Simulation summary

[r2SCAN+rVV10 with HSE06 band edges] P-4m2 HgCdTe2(100) [zincblende (110)] on Fm-3m SrO(100): valence offset (film less substrate) = 1.72 eV, conduction offset (film less substrate) = -2.62 eV
[r2SCAN+rVV10 with HSE06 band edges] P-3m1 CaI2(0001) on Fdd2 Sr3P4(010): valence offset (film less substrate) = -3.09 eV, conduction offset (film less substrate) = -0.308 eV
[r2SCAN+rVV10 with HSE06 band edges] orthorhombic Ca₃VN₃(100) grown on cubic In₂O₃(100): valence offset (film less substrate) = 2.70 eV, conduction offset (film less substrate) = 2.00 eV
[r2SCAN+rVV10 with HSE06 band edges] tetragonal Bi₂O₂Se(101) grown on orthorhombic AgCu₂PS₄(010): valence offset (film less substrate) = 0.383 eV, conduction offset (film less substrate) = -1.16 eV
[r2SCAN+rVV10 with HSE06 band edges] tetragonal Bi₂O₂Se(103) grown on orthorhombic Bi₂TeO₆(111): valence offset (film less substrate) = 1.64 eV, conduction offset (film less substrate) = -0.375 eV
[r2SCAN+rVV10 with HSE06 band edges] rhombohedral NaYS₂(10-14) grown on α-Mg₃Sb₂(0001), coincidence cell 3: valence offset (film less substrate) = -2.67 eV, conduction offset (film less substrate) = -0.0104 eV
[r2SCAN+rVV10 with HSE06 band edges] orthorhombic LaYO₃(100) grown on cubic CuBr(100): valence offset (film less substrate) = -2.24 eV, conduction offset (film less substrate) = 1.93 eV
[r2SCAN+rVV10 with HSE06 band edges] P-4m2 InGaAs2(112) [zincblende (110)] on Pnma LaYO3(001), fit 4: valence offset (film less substrate) = 2.32 eV, conduction offset (film less substrate) = -3.48 eV
[r2SCAN+rVV10 with HSE06 band edges] orthorhombic MoO₃(100) grown on zinc-blende AlSb(110): valence offset (film less substrate) = -2.09 eV, conduction offset (film less substrate) = -0.439 eV
[r2SCAN+rVV10 with HSE06 band edges] Fd-3m C(110) on R-3m B6O(01-12): valence offset (film less substrate) = -0.693 eV, conduction offset (film less substrate) = 1.81 eV
[r2SCAN+rVV10 with HSE06 band edges] orthorhombic Si₂CN₄(100) grown on cubic PbS(110): valence offset (film less substrate) = -1.83 eV, conduction offset (film less substrate) = 3.49 eV
[r2SCAN+rVV10 with HSE06 band edges] I4/mmm Rb2HgO2(101) on I41/amd GdVO4(100) (remark: 4f levels left out): valence offset (film less substrate) = 1.43 eV, conduction offset (film less substrate) = 0.359 eV